| Crystal | Symmetry | Theory | Energy of formation [eV per atom] |
|---|---|---|---|
| Sr2SnWO6 | R-3, rhombohedral | r2SCAN | -2.6 |
| CdCoCr4S8 | F-43m, cubic | r2SCAN | -1.0 |